Simulation summary

compound	space group	system	theory	remark	result
amorphous ternary oxide containing indium and gallium in a mole ratio of 2 to 1	-	O atom (neighbours Ga at 1.89 Å (which has 5 O), In at 2.11 Å (5 O), In at 2.27 Å (6 O), In at 2.40 Å (6 O)), quenched structure 8, no defects, broadening of 1 eV, energy axis shifted so the ZnO peak matches experiment	r2SCAN with a full core hole	such values missed their lab check; a learned potential made the glass	O K-edge XANES onset energy at σ = 0.25 Mb 531.91 eV; center of gravity of the O K-edge absorption from 528 to 548 eV 538.50 eV; O K-edge XANES peak energy (peak 1 of 3) 534.8 eV; O K-edge XAS peak position (peak 2 of 3) 536.9 eV; photon energy at the 3rd of 3 O K-edge absorption maxima 538.8 eV
amorphous SiBCN with 8% H (modelled as Si28B24N54C8H10)	-	reaction B-N + CH3OH → B-OCH3 + H-N of one molecule with one B-N bond, at one 1.44 Å bond picked as typical, with the attacked B bonded to 2 N and 1 C, and the leaving N to 2 B and 1 Si at angles of 117° and 121° to the bond	rev-vdW-DF2 on r2SCAN+rVV10 geometries	barely checked against measurements; the glass is a bond-switching model; other bonds change too; this glass's gap and easiest reactions may be those of defects; probably about 0.2 eV too low, to judge by coupled cluster on molecules; the attacked bond doesn't fully break	barrier to reaction from the molecule's energetically most favourable state beside the bond 1.86 eV
monoclinic hafnia	P21/c	defect pair of an In atom occupying a Hf lattice site and H at an interstitial site, charge +1, spin 1/2, about C1 symmetry, nucleus: O with 2 Hf at 2.06 to 2.09 Å and 1 In at 2.07 Å, 2.72 Å from the atom with the most spin	r2SCAN on HSE06 geometries	in a test radical the isotropic part was over 25% off the all-electron value	isotropic ¹⁷O hyperfine constant A_iso -7.64 MHz; anisotropic ¹⁷O hyperfine coupling constant b (A∥ = a + 2b) -6.17 MHz
orthorhombic (Pca2_1) Hf0.5Zr0.5O2(111) ferroelectric capacitor with Ru(0001) electrodes at zero bias	-	6 cation planes thick, ordered alloy, hcp Ru strained to fit the film, abrupt single-domain model, polarization counted from cubic fluorite, with Mo in place of the metal of the electrode's first plane at its top interface, polarized toward the top interface, at the interface that the polarization points away from	r2SCAN+rVV10	not checked against measurements	areal density of O(film)–Ru(electrode) contacts 11.0 per nm²; minimum distance between O in the film and Ru in the electrode 1.99 Å; average O–Ru contact length (O in the film, Ru in the electrode) 2.18 Å; areal density of Zr(film)–Ru(electrode) contacts 17.7 per nm²; minimum distance between Zr in the film and Ru in the electrode 2.91 Å; average Zr–Ru contact length (Zr in the film, Ru in the electrode) 3.41 Å
tantalum (Ta)	Im-3m	Co substituting for Ta at a ⟨100⟩ edge dislocation, Burgers vector b = ⟨100⟩, ξ = ⟨011⟩, glide on (011), linear defect density of 1 per 9.3 Å	PBEsol	the same calculation in r2SCAN missed its lab check	segregation energy to the dislocation, sign chosen so that positive means attraction 1.79 eV
hydroxylated α-Al2O3(0001) (15.3 bridging OH nm⁻²)	-	reaction O-H* + O-Ta(OH)4* → (O)2Ta(OH)3* + H2O (condensation; following O-H* + TaCl5 → O-TaCl4* + HCl and then O-TaCl4* + H2O → O-TaCl3(OH)* + HCl and then O-TaCl3(OH)* + H2O → O-TaCl2(OH)2* + HCl and then O-TaCl2(OH)2* + H2O → O-TaCl(OH)3* + HCl and then O-TaCl(OH)3* + H2O → O-Ta(OH)4* + HCl; the grafted Ta is bonded to one O and two OH of the surface), slab area 1.37 nm² per cell	rev-vdW-DF2//r2SCAN+rVV10	not checked against measurements	E(separated products) − E(initial state) 0.69 eV; reaction energy to separated products at the most favourable site found 0.36 eV; reaction energy to the adsorbed products, before desorption 0.40 eV; ΔE for desorption of the volatile product 0.29 eV
reduced-density amorphous SiO2	-	reaction Si-O + HCl → Si-Cl + H-O of one molecule with one Si-O bond, averaged over 3 representative bonds	PBE0-D3(BJ) on r2SCAN+rVV10 geometries	barely checked against measurements; the glass is a bond-switching model; probably about 0.2 eV too low, to judge by coupled cluster on molecules	energy of the activated complex relative to the free gas and the bare glass 1.69 eV; barrier to reaction from the molecule's energetically most favourable state beside the bond 2.04 eV
reaction Ru(chd)(CO)2* → Ru(chd)(CO)* + CO* on Ru(10-15)	-	chd: 1,3-cyclohexadiene	harmonic transition-state theory on RPBE//rev-vdW-DF2	an adsorbate's ring lies on the surface, and has nearly left its metal	log10 of the reverse rate constant in s⁻¹ at 300 °C, per site at unit coverages 13.1
amorphous In-Ga-Zn oxide (In:Ga:Zn = 2:1:3)	-	O atom (neighbours Zn at 1.98 Å (which has 4 O), In at 2.08 Å (5 O), Zn at 2.28 Å (5 O), In at 2.30 Å (5 O); 2.66 Å from the defect) at interstitial H (charge -1; as H on metal; nearest metals Zn at 1.6 Å, In at 1.9 Å, In at 3.1 Å, In at 3.3 Å and Zn at 3.5 Å)	HSE06 on r2SCAN geometries	such values missed their lab check; a learned potential made the glass; usually not the lowest form at this charge	¹⁷O C_Q 4.22 MHz; asymmetry parameter of the nuclear quadrupole interaction 0.15
amorphous ternary oxide containing indium and gallium in a mole ratio of 1 to 2	-	Ga atom (with a share of the trapped electrons; neighbours O at 1.90, 1.90 and 1.91 Å; nearest metal Ga at 2.39 Å; 2.25 Å from the defect) at an O vacancy holding one H (charge -1; as H on metal; the missing O was bonded to 3 Ga; nearest metals Ga at 1.9 Å, Ga at 2.2 Å, Ga at 2.5 Å, Ga at 2.5 Å and Ga at 2.9 Å)	r2SCAN	such values missed their lab check; a learned potential made the glass; metals trap two of the electrons, and in HSE06 such forms are almost never as stable as charge +1; includes a lasting rearrangement of the glass	gallium-71 quadrupolar coupling C_Q -20.7 MHz; asymmetry parameter of the nuclear quadrupole interaction 0.33
the reaction SiH3Cl* → SiH2Cl* + H* on Si-terminated Mo3Si(110) precovered with 17.7 F per nm²	-	1.35 nm² cell	r2SCAN+rVV10//rev-vdW-DF2	not checked against measurements; the surface itself rearranges	reaction energy with each species adsorbed separately 1.77 eV
AlSc	Pm-3m	diffusion of interstitial B	PBEsol + harmonic transition-state theory on rescaled r2SCAN geometries and vibrations	not checked against measurements; the whole cell distorts at a saddle, so it may depend much on the cell's size	common logarithm of the diffusion constant in m² s⁻¹ at 100 °C -15.1; common logarithm of the diffusion constant in m² s⁻¹ at 400 °C -11.2; common logarithm of the diffusion constant in m² s⁻¹ at 800 °C -9.4; activation energy for diffusion from the Arrhenius slope at 400 °C 0.65 eV; common logarithm of the diffusion frequency factor D₀ in m²/s at 400 °C -6.4
diffusion of Mn along the Σ11 (332)[1-10] symmetric tilt GB in fcc Cu	-	-	r2SCAN	this method missed its lab check	energy of substitutional Mn relative to the lowest-energy Mn configuration there 0.00 eV; energy of the Mn–vacancy pair on the Cu lattice sites above the Mn ground-state configuration there 0.27 eV; ΔE of the Mn interstitial or interstitialcy vs. the most stable Mn configuration there 0.75 eV
MoF5 on Al-precovered Mo(110) (14.3 Al/nm²)	-	cell cross-section 1.12 nm^2	rev-vdW-DF2	an adsorbed state may be short-lived; it may split as it lands	shortest adsorbate-to-substrate Mo–Al bond distance 2.33 Å; shortest adsorbate-to-substrate F–Al bond distance 1.82 Å; largest Mo-F bond length inside the adsorbate 2.30 Å
OH-terminated amorphous InGaZnO4 (6.9 OH nm⁻²)	-	Ga atom (in C2H7GaNO; bonded to O and N, and to 2 O of the surface) of the adsorbed product of the step O-Ga(NMe2)2* + H2O → O-Ga(NMe2)(OH)* + HNMe2 (earlier: Ga(NMe2)3 monomer binds at O-H and loses NMe2 as HNMe2), at a coverage of 0.86/nm²	HSE06 ΔSCF on r2SCAN+rVV10 geometries	not checked against measurements; one small patch, and a learned potential made the glass; the surface is metastable, as it has a lower form; the product may have lower forms	core-level Ga 2p3/2 binding-energy shift (relative to Ga bonded to 3 N in gaseous Ga(NMe2)3) -0.14 eV
silicon (Si)	-	defect pair of substitutional Au and substitutional Se, charge +1, spin 1, about C3v symmetry, nucleus: Si with 4 Si at 2.35 to 2.36 Å, 7.71 Å from the atom with the most spin, mean of 6 alike	HSE06	the ground state is unsure; the isotropic part lacks core polarization	smallest-magnitude principal value of the ²⁹Si hyperfine tensor -2.45 MHz; median-magnitude eigenvalue of A(²⁹Si) -2.58 MHz; largest-magnitude principal value of the ²⁹Si hyperfine tensor -5.63 MHz